PBEsol run on low cristobalite (silicon(IV) oxide), neutral O vacancy, 24-atom cell, Si-rich (remark: doubtful: it includes the strain energy of another functional's geometry) finished: E_form = 0.91 eV
PBEsol run on Hf₅Ga₃ (P6₃/mcm), neutral Hf-on-Ga antisite defect, 32-atom cell, Ga-rich (remark: doubtful: it includes the strain energy of another functional's geometry) finished: E_form = 3.36 eV
LDA+U run on HfZrSi2O8 (Cm), V substituting for Si (site 2 of 2), 12.5% V finished: net spin magnetisation per cell = 1.002 μ_B, maximum local spin moment = 0.975 μ_B
PBE run on B2 cobalt monoaluminide(110) surface (Pm-3m), 6.0 Å film finished: N(E) within ~0.2 eV of EF = 0.871 states/eV per atom
PBEsol run on rutile-type ruthenia(100) surface, 8.9 Å film finished: surface energy per unit area = 1.64 J m⁻²
PET-MAD-S 1.6 (machine-learned potential) run on Pb5S4Se (I4/mmm) finished: ΔHf = -0.70 eV atom⁻¹
MACE-MPA-0 (machine-learned potential) run on ordered PbTe₀.₅S₀.₅ (R-3m), Se on the S site, under -1.5% of biaxial strain in the (0001) plane ({111} on the underlying cubic axes), 1 in 7 finished: ΔE_sub = -0.08 eV
MACE-MPA-0+D3(BJ) (machine-learned potential) run on Ti₂Sn₂S₇Se (P3m1), neutral Ti vacancy (next to 6 S), 36-atom cell, from the pure elements finished: E_form = 5.06 eV
r2SCAN run on 3C-carborundum(110) surface (F-43m), 6.2 Å film, hydrogen-capped finished: IP = 5.35 eV
r2SCAN run on ordered Ge₀.₁Si₀.₉ (R3m), neutral Si-on-Ge antisite defect, 40-atom cell finished: theoretical maximum gap around the Fermi energy = 0.759 eV, theoretical electronic gap between occupied and empty levels = 0.759 eV
PBE run on copper monoxide(101) surface (P4₂/mmc), 5.1 Å film finished: vacuum work function = 5.57 eV [measured: CuO (C2/c): work function 5.34 eV (photoemission)]
PET-MAD-S 1.6 (machine-learned potential) run on MoReS2Te2 (Imm2) finished: mean atomic volume = 21.9 Å^3/atom